Computed values

r2SCAN+rVV10 run on substrate-free ZrO2 film with a thickness of 8 cation layers, cut parallel to the (111) plane of the polar Pca21 crystal, polar axis c, with 1 × (OH⁻ added on the positive face and H⁺ added on the negative face) per 46 Å² cell (remark: not checked against measurements) finished: vertical distance from cation layer 7 to cation layer 8, counted from the surface with positive bound charge = 2.954 Å
r2SCAN run on one N atom replacing one O atom in amorphous Ga-Zn oxide (Ga:Zn atomic ratio 5:1), charge +1, as N bonded to an O, with O bonded to Ga at 1.90 Å, Ga at 2.13 Å, and N bonded to Ga at 1.92 Å, Ga at 1.95 Å, Zn at 2.00 Å (remark: a learned potential made the glass) finished: d(O–N) = 1.483 Å, highest local vibrational mode frequency of the defect (harmonic, frozen host) = 888 1/cm, Bader charge of that O = -0.89 e, Bader charge of that N = -0.92 e
ωB97M-V/SMD//B3LYP-D4 run on H3O⁺-mediated Si–N hydrolysis in the SiN_x cluster model Si(NHSiH3)2(NH2)-NH2 in aqueous acid, 3 further explicit waters, etchant at 1 mol/L, associative path (remark: this method missed its lab check) finished: ΔE_el(separated reactants → reactant complex) = -85.7 kJ mol⁻¹, electronic energy of adduct IM1 with respect to the separated reactants = -90.2 kJ mol⁻¹, electronic energy of the second transition state (hydrogen transfer) with respect to the isolated reactants = -81.7 kJ mol⁻¹, ΔE_elec of INT2 (adduct) vs. separated reactants = -81.9 kJ mol⁻¹, electronic energy change from the separate reactants to transition state 3 (2 hydrogen transfers) = -80.4 kJ mol⁻¹, ΔE(IM3, adduct) relative to separated reactants = -142.5 kJ mol⁻¹
HSE06 on r2SCAN geometries run on hexagonal SiC (P63mc), C vacancy in the core of the C-core 30° partial of Shockley type on the basal plane, 4H polytype, Burgers vector 1/3⟨1-100⟩, line along ⟨11-20⟩, glide plane (0001), core structure: glide set, with its core atoms paired along the line, one defect per 12.3 Å of line (remark: the same calculation in r2SCAN missed its lab check in Si) finished: binding energy to the dislocation (positive = attractive) for a mid-gap Fermi level, charge state 0 at the core and +2 in the bulk = 3.29 eV, binding energy to the dislocation in charge state +1 (positive = attractive) = 3.08 eV, binding energy to the dislocation in charge state 0 (positive = attractive) = 3.55 eV